First-principles data

At the SevenNet-0 (machine-learned potential) level, monoclinic LaY₅Ir₂O₁₄ (C2/m) (remark: doubtful: the cell and its end members may not have kept one structure) shows a ΔH_mix relative to La₃IrO₇ (Cmcm) and Y₃IrO₇ (Cmcm) of -13.36 meV per atom.